First-principles data

| compound | symmetry | theory | result |
|---|---|---|---|
| Hf2InSb3 | P-4m2 | r2SCAN | interband ε2 (3 eV) 21; interband ε2 (5 eV) 14 |
| Sr2Eu2Bi2O | I4/mmm | HSE06 | theoretical least direct gap 0.81 eV |
| potassium tetratitanate | C2/m | r2SCAN | electron density of states mass 5.8 m_e; effective density of conduction states at 300 K 3.5e+20 per cm³; distance to the next conduction band 0.06 eV; hole mass 13 m_e; hole density of states mass 12 m_e; effective density of valence states at 300 K 1e+21 per cm³ |
| Nd2Co2Al | Immm | r2SCAN | interband ε2 (0.5 eV) 45; interband ε2 (0.75 eV) 39; interband ε2 (1 eV) 39; interband ε2 (1.25 eV) 34; interband ε2 (1.5 eV) 28; interband ε2 (2 eV) 19 |
| La2MgSnO6 | R-3 | r2SCAN | quadrupole coupling size (O) 2.40 MHz; highest NQR line (O) 0.681 MHz |
| C10H12As2Cl4O2S2 | P21/c | r²SCAN+rVV10 | electrons per atom (filled shells, As 4p) 2.1; band centre from the valence band top (filled shells, As 4p) -4.19 eV; electrons per atom (filled shells, O 2p) 4.1; band centre from the valence band top (filled shells, O 2p) -5.00 eV; electrons per atom (filled shells, S 3p) 4.1; band centre from the valence band top (filled shells, S 3p) -2.69 eV |
| Zr6Cu5Al | Immm | r2SCAN | field gradient Vzz (Al) -0.42 ×10²¹ V/m²; field gradient's asymmetry (Al) 0.43; quadrupole coupling size (Al) 1.50 MHz; highest NQR line (Al) 0.434 MHz |
| SrZn3(CO3)4 | R32 | r²SCAN + spin-orbit coupling | valence spin splitting 0.00 meV; conduction spin splitting 0.00 meV |